Within DFT-HSE06, In5N4P (11-20) (R3m) (5.4 Å thick film) is found to have an ionization potential of 5.4 eV.
Within HISS, Na2Ta2SeS3 (11-20) (P3m1) (5.1 Å thick film) (remark: doubtful: the run may have ended in a false, metastable or unconverged electronic or spin state) is found to have an ionization potential of 3.7 eV.
Within DFT-PBEsol, neutral antisite C on the Cl sublattice in a sheet of CoC4N2H4Cl2 (periodic cell with 26 atoms) (remark: doubtful) is found to have an ionization potential of 4.4 eV.
Within DFT (LDA), Mg2ZnO3 (100) (Cmc2_1) (9.8 Å thick film) is found to have an ionization potential of 5.5 eV.
The (100) surface of Sr2HgAsSb (Cmc21) (6.9 Å film) was studied in DFT-HSE06, where its ionization potential equals 4.3 eV.
The (11-20) surface of In4N3As (P3m1) (3.7 Å film) was studied in N12, where its ionization potential equals 5.0 eV.
Within DFT-PBEsol, Rb2NbO3F (100) (I4mm) (8.0 Å thick film) is found to have an ionization potential of 4.6 eV.
WTiO4 (001) (P2_1) (10.1 Å thick film) was studied in WC, where its ionization potential equals 5.9 eV.
Within TM, MgCd4Se2Te3 (010) (Cm) (8.9 Å thick film) is found to have an ionization potential of 5.6 eV.
Within DFT (LDA), Pb2O3 (001) (P2_1/c) (10.8 Å thick film) is found to have an ionization potential of 6.0 eV.
Within r2SCAN+D3(BJ), a nanosheet of Hf2SSe3 (P2_1/m) (1L) is found to have an ionization potential of 6.0 eV.
A nanosheet of HfZrTi2S8 (C2/m) (1L) was studied in HISS, where its ionization potential equals 7.1 eV.
A (110)-oriented film of Pb3SnSe4 (approximately 12 Å thick, {100} in cubic notation, with germanium replacing the outermost tin) was studied in HISS, where its ionization potential equals 4.8 eV.
Within DFT-PBEsol, a (0001)-oriented film of Gd2O3 (ca. 12 Å thick, outermost oxygen exchanged for selenium) is found to have an ionization potential of 6.3 eV.
GaMoO4F (100) (P4/nmm) (6.8 Å thick film) was studied in DFT-r2SCAN, where its ionization potential equals 8.6 eV.
A nanosheet of YHBrI (P-3m1) (N = 2 layers) was studied in DFT (LDA), where its ionization potential equals 6.4 eV.
The (11-20) surface of CdHgSSe (P3m1) (8.5 Å film) was studied in LAK, where its ionization potential equals 6.0 eV.
KRhSe2 (11-20) (R3m) (9.6 Å thick film) was studied in r2SCAN+D3(BJ), where its ionization potential equals 3.7 eV.
Within DFT (LDA), the (001) surface of CsBH4 (F-43m) (14.4 Å film) is found to have an ionization potential of 6.4 eV.
Within HISS, the (100) surface of VAlO3 (P21/m) (9.8 Å film) (remark: not the ground state) is found to have an ionization potential of 7.2 eV.
CuGeNO (010) (Pmc2_1) (13.5 Å thick film) was studied in DFT-r2SCAN, where its ionization potential equals 5.6 eV.
Within DFT-PBEsol, KZrF5 (001) (Immm) (13.7 Å thick film) is found to have an ionization potential of 9.3 eV.
Within optB88-vdW, PbSnPo2 (10-10) (R-3m) (8.0 Å thick film) is found to have an ionization potential of 4.6 eV.
Within DFT-PBEsol, CsLiPbSe2 (110) (C2/m) (8.6 Å thick film) is found to have an ionization potential of 3.9 eV.